Calculated properties

substitutional molybdenum on an tungsten site in a-Ni₅₅W₄₅, mean over sites | PBEsol on r²SCAN geometries (remark: the same calculation in r2SCAN missed its lab check; a learned potential made the glass; only 1 site gave a value; sites were chosen for an easy hop of the host's atom) | activation energy of the vacancy hop relative to W's own (barrier difference less binding): -0.03 eV
substitutional rhodium on an tungsten site in a-W₃₆Si₁₄N₅₀, mean over sites | PBEsol on r²SCAN geometries (remark: not checked against measurements; a learned potential made the glass; some hops don't start from their lowest state; other atoms move most in some hops; some hops differ from the host atom's; only 2 sites gave a value; sites were chosen for an easy hop of the host's atom) | activation energy of the vacancy hop relative to W's own (barrier difference less binding): -0.47 eV